{"formula": "hexagonal CW", "sg": "P-6m2, No. 187", "case": "(11-20)-oriented surface, 8.8 Å thick film", "xc": "GGA-PBE", "density of electronic states g(E) within roughly 0.2 eV on either side of the Fermi level [states/eV per atom]": 0.392}
{"formula": "L12 MnNi3", "sg": "Pm-3m, No. 221", "case": "(111)-oriented surface, 6.1 Å thick film", "xc": "GGA-PBEsol", "density of electronic states g(E) within roughly 0.2 eV on either side of the Fermi level [states/eV per atom]": 1.409, "spin polarization near the Fermi level [%]": -24.32, "largest local spin magnetic moment μ_spin [μB]": 3.501}
{"formula": "B31 NiSi", "case": "(001)-oriented surface, 8.5 Å thick film", "xc": "r²SCAN+rVV10", "density of electronic states g(E) within roughly 0.2 eV on either side of the Fermi level [states/eV per atom]": 0.506}
{"formula": "B2 CoAl", "sg": "Pm-3m", "case": "(110) surface, 16.2 Å film", "xc": "WC", "density of electronic states g(E) within roughly 0.2 eV on either side of the Fermi level [states/eV per atom]": 0.491}
{"formula": "HfN", "sg": "P63/mmc, No. 194", "case": "(10-10)-oriented surface, 10.9 Å thick film", "xc": "AM05", "density of electronic states g(E) within roughly 0.2 eV on either side of the Fermi level [states/eV per atom]": 0.381}
{"formula": "ZnAuGe2", "sg": "Pmn21", "case": "(100) surface, 4.0 Å film", "xc": "revPBE", "density of electronic states g(E) within roughly 0.2 eV on either side of the Fermi level [states/eV per atom]": 0.481}
{"formula": "Co2ZrSi2", "sg": "I4/mmm", "xc": "PW91", "density of electronic states g(E) within roughly 0.2 eV on either side of the Fermi level [states/eV per atom]": 0.503}
{"formula": "MoNW", "sg": "R3m, No. 160", "case": "(11-20)-oriented surface, 5.7 Å thick film", "xc": "DFT-LDA", "density of electronic states g(E) within roughly 0.2 eV on either side of the Fermi level [states/eV per atom]": 0.691}
{"formula": "hcp Ni", "sg": "P63/mmc", "case": "(10-10) surface, 12.9 Å film", "xc": "GGA-PBE", "density of electronic states g(E) within roughly 0.2 eV on either side of the Fermi level [states/eV per atom]": 2.015, "spin polarization near the Fermi level [%]": -83.31, "largest local spin magnetic moment μ_spin [μB]": 0.711}
{"formula": "Br4CdFe", "sg": "C2/m, No. 12", "case": "2D slab, N = 2 layers", "xc": "r²SCAN+rVV10", "density of electronic states g(E) within roughly 0.2 eV on either side of the Fermi level [states/eV per atom]": 0.677, "spin polarization near the Fermi level [%]": -100, "largest local spin magnetic moment μ_spin [μB]": 3.609}
{"formula": "CoRh", "sg": "R-3m, No. 166", "case": "(11-20)-oriented surface, 6.5 Å thick film", "xc": "GGA-PBE", "density of electronic states g(E) within roughly 0.2 eV on either side of the Fermi level [states/eV per atom]": 1.392, "spin polarization near the Fermi level [%]": -26.60, "largest local spin magnetic moment μ_spin [μB]": 2.030}
{"formula": "InLiO", "sg": "P4/mmm, No. 123", "xc": "DFT-LDA", "density of electronic states g(E) within roughly 0.2 eV on either side of the Fermi level [states/eV per atom]": 0.146}